DFT results

1. Σ5 (430)/(100)[001] asymmetric tilt grain boundary in bcc Mo: LAK + Landauer transport (remark: the same calculation in r2SCAN missed its lab check) specific resistance 0.997 fΩ m², mean electron reflection probability (incident from the (430) grain) 52.5 %, mean electron reflection probability (incident from the (100) grain) 54.9 %, Landauer conductance per area 0.5386 ×10¹⁵ S/m²
2. the Si-terminated fluorite CoSi2(111) / C11b MoSi2(110) junction, listed from the bottom up, matched at 4:3 surface cells, strained by up to 2.2%, close-packed rows parallel: PBEsol + Landauer transport (remark: the same calculation in r2SCAN missed its lab check on sharp joins of pure metals; an idealized interface; sensitive to the cell, as the crystal has few channels; a lower structure may exist) specific resistance 8.99 fΩ m², mean electron reflection probability (incident from the lower CoSi2) 91.1 %, mean electron reflection probability (incident from the upper MoSi2) 40.2 %, Landauer conductance per area 0.07303 ×10¹⁵ S/m²